At the DFT-r2SCAN level, in-plane migration of the N interstitial along the Σ5 (310)[001] symmetric tilt boundary of CsCl-structure NiAl (remark: not checked against measurements) shows a defect formation energy at the boundary minus that of the same defect in bulk NiAl of -1.37 eV.

According to DFT-PBEsol, diffusion of the pair of substitutional S and a vacancy on Ni sites along the coincidence interface of NiAl(110) with N-terminated wurtzite AlN(000-1) (8:11 coincidence cell, rotation angle 12.4°, AlN strained by 3.7% and -2.7%) (remark: the same calculation in r2SCAN missed its lab check; an idealized interface) has a defect formation energy at the boundary minus that of the same defect in bulk NiAl of -3.32 eV.